DFT results

Task: estimate the rev-vdW-DF2//r²SCAN+rVV10 result for the reaction Co(CO)3(NO) → Co(CO)2(NO)* + CO (neutral ligand's displacement) on α-cristobalite SiO2(101) with single silanols (one OH per surface Si) at 4.9 per nm² (slab model with a 1.63 nm² lateral cell) (remark: not checked against measurements).
Answer: adsorption energy before reaction (negative if bound) -0.39 eV, reaction energy (from the separated reactants to the separated products) 0.91 eV, reaction energy (from the separated reactants to the adsorbed products, before desorption) 0.77 eV and desorption energy of the gaseous product 0.14 eV

Q: What does r²SCAN+rVV10 give for the etch step (*N)2GeF2 + HF(g) → (*N)GeF3···*NH (HF adding across the Ge-N back bond; once the site has reacted with 1 HF; Ge in place of the reacting Si atom; the site also has a dative bond to *NH2) on β-Si3N4(0001) surface with 6.0 NH2 and 6.0 NH groups per nm² (periodic surface cell, 1.50 nm² in area) (remark: not checked against measurements)?
A: The adsorption energy before reaction (negative if bound) is -0.91 eV, the reaction energy (from the separated reactants to the product) is -0.69 eV and the reaction energy (from the separated reactants to the product, at the best site found) is -0.82 eV.

Q: What does RPBE//r²SCAN+rVV10 give for the ligand transfer F* + NbCl5 → Cl* + NbFCl4, which hands Cl to a top Zr atom (originally bonded to 5 F and 3 O) on fluorinated (-111) surface of monoclinic ZrO2 with 18.0 F atoms per nm² (periodic surface cell, 1.33 nm² in area) (remark: not checked against measurements; the starting site has a lower form; the surface is metastable, as it has a lower form)?
A: The adsorption energy before reaction (negative if bound) is 0.47 eV, the reaction energy (from the separated reactants to the adsorbed products, before desorption) is 1.23 eV and the reaction energy (from the separated reactants to the separated products, in the surface's lowest form found) is 0.29 eV.

Task: estimate the r²SCAN+rVV10 result for the etch step (*C)2CH2 + H(g) → (*C)CH3 + *C• (H• breaking the C-C back bond; once the site has reacted with 1 H2) on diamond(111), with one H on each top C atom (0.88 nm² cell) (remark: not checked against measurements).
Answer: adsorption energy before reaction (negative if bound) -0.15 eV